First-principles data

When Zn4SSe3 (P3m1) is calculated with PET-OMat-S (machine-learned potential), the B_0 is 58 GPa.